With PBEsol ΔSCF on r2SCAN+rVV10 geometries, we obtain for a surface N atom (bonded to 2 H and Si, and to Mo of the adsorbate; 0.1 Å below the adsorbate-free surface's top heavy atom; N-Si 1.77 Å, N-adsorbate Mo 2.59 Å) beside intact adsorbed MoO2Cl2 on Si(100)-(2×1), with one NH2 and one H on each dimer, and every NH2 on the same side of the row (coverage 0.85 per nm²) (remark: its lab check passed, but had no case like this; at best metastable, as a reacted form is lower) a binding energy Eb of the nitrogen 1s level with respect to the vacuum level of the surface without adsorbates (calibrated to one measured line) of 402.52 eV.
With PBEsol ΔSCF on r2SCAN+rVV10 geometries, we obtain for an N atom (in C3H8N; bonded to 2 C, and to Si of the surface) of reacted Zr(NEtMe)4 (split into C9H24N3Zr (on O and Si) and C3H8N (on Si)) on amorphous SiO₂ after drying, with 1.4 free OH/nm² and exposed, strained Si centers (0.69 nm⁻² coverage) (remark: its lab check passed, but had no case like this; one small patch, and a learned potential made the glass; the surface is metastable, as it has a lower form; other products may be lower) a binding energy Eb of the nitrogen 1s level with respect to the vacuum level of the surface without adsorbates (calibrated to one measured line) of 403.43 eV.